Computed values

crystal; space group; system; method; remark; result
VW3; P4/mmm, No. 123; -; DFT-LDA; -; calculated electronic band gap 0.00 eV
PbAg2MgS4; P-42m, No. 111; -; PET-OMAD-S (machine-learned potential); without LO-TO splitting; highest-frequency Γ mode without LO–TO splitting 336 cm-1
L12 GaNi3; -; -; HSEsol; -; volume per atom 10.9 Å³ per atom
Rh5Zn; P4/mmm; +2.4% biaxial strain in the (001) plane; mBEEF; -; volume per atom 13.8 Å³ per atom